AgAu3Al4S2Te6 (No. 1) by PET-OMAD-S+D3(BJ) (machine-learned potential) -> Hill-averaged shear modulus GH 14.81 GPa, polycrystalline Young's modulus (Hill) 39.59 GPa, highest Γ-point phonon frequency of the simulation cell 436.9 cm^-1, isotropic Poisson ratio (VRH) 0.337, polycrystalline longitudinal elastic wave velocity vl 3.002 km/s, polycrystalline shear wave velocity 1.488 km/s
LaPtAs (P-6m2), Hf substituting for La, 1 in 12 by r2SCAN -> a 4.347 Å, c-axis length 4.055 Å, avg. dopant–NN distance (12 neighbors) 3.061 Å, relative change in volume per atom -1.926 %